Compound & Symmetry & Case & Theory & Result \\
\hline
β-molybdenum diboride & R-3m & nitrogen-for-boron substitution (site 2 of 2), sublattice concentration 1/16 & r2SCAN & lattice parameter along the a axis 2.973 Å; lattice parameter c 21.41 Å; mean dopant-site bond length (CN = 3) 1.672 Å; relative variation of the volume per atom -0.141 % \\
MgIn₈ & I4/mmm & - & r2SCAN & lattice parameter along the a axis 9.550 Å; lattice parameter c 5.035 Å; crystallographic density D_x 6.820 g/cc; mean distance to the closest neighbouring atom 3.168 Å; minimum interatomic distance 3.157 Å \\